DFT results

compound	space group	case	functional	remark	highest optical phonon frequency at Γ [1/cm]
monoclinic HgAg2SiS3Se	Cm	-	SOGGA	without LO-TO splitting	504
tetragonal MoTiN	P4/nmm	-	PET-OMat-S (machine-learned potential)	without LO-TO splitting	614
tetragonal Sn8Cu2AuIn	I4/mmm	-	PBEsol	without LO-TO splitting	153
tetragonal TiSiC2	P-4m2	+2% [001] uniaxial strain, lateral dimensions fixed	r2SCAN	without LO-TO splitting	812
cubic FeBaO3	Pm-3m	(111) in-plane biaxial strain of +2.4%	r2SCAN	without LO-TO splitting	434
Rb2Ag2SeTe	P-6m2	-3% biaxial strain in the (10-10) plane, other dimensions held	PET-MAD-S 1.6 (machine-learned potential)	without LO-TO splitting	176
hexagonal CdSrSi	P63/mmc	lattice parameters set to SrZnSi values	PBEsol	without LO-TO splitting	357
orthorhombic Cu2NiSc3	Cmmm	-	PBEsol	without LO-TO splitting	241